{"formula": "monoclinic HfO₂", "case": "interstitial tungsten atom (Wᵢ), charge -3, spin 1/2, about C1 symmetry, nucleus: O with 3 Hf at 2.01 to 2.15 Å, 3.14 Å from the atom with the most spin", "xc": "PBEsol on HSE06 geometries", "remark": "this charge is never the stable one", "isotropic hyperfine parameter a for ¹⁷O [MHz]": -16.3, "anisotropic part b of the ¹⁷O hyperfine interaction (A∥ = a_iso + 2b) [MHz]": -5.29, "oxygen-17 quadrupole coupling constant (QCC) [MHz]": 0.99, "spin density integrated over the atom's Voronoi cell [electrons]": 0.051}
{"formula": "interstitial H in a-InGaZnO₄ at a reduced density of 5.24 g/cm³", "case": "averaged over sites", "xc": "HSE06 (relaxed in HSE06)", "remark": "a learned potential made the glass; not checked against measurements; in r2SCAN it would probably ionise first at some sites", "ΔE‡ of the lowest-barrier H hop among metals, defect charge -1 [eV]": 0.72}